We ran r²SCAN on a (001)-oriented Y$_{3}$Pd$_{12}$Bi surface in P4/mmm, no. 123 and found that its E$_{surf}$ is 1.22 J/m^2.